Computed values

LAK with a full core hole on r2SCAN geometries run on a-InGaZnO4 (cooling rate 270 K/ps), O atom (of a hydroxyl; neighbours Zn at 2.04 Å (which has 5 O), In at 2.22 Å (6 O); H at 0.972 Å; 0.97 Å from the defect) at interstitial H (charge +1; as a hydroxyl; nearest metals Zn at 2.5 Å, Ga at 2.6 Å, In at 2.6 Å, Zn at 2.9 Å and In at 3.1 Å), 1 eV line broadening, absolute energy scale set by the measured peak of ZnO (remark: such values missed their lab check; a learned potential made the glass) finished: oxygen K-edge XAS onset (0.25 Mb cross-section threshold) = 533.01 eV, centroid energy of the O K-edge absorption spectrum between 528 and 548 eV = 538.99 eV, position of the 1st of 2 absorption peaks at the O K edge = 535.6 eV, photon energy of O K-edge absorption peak 2 of 2 = 537.8 eV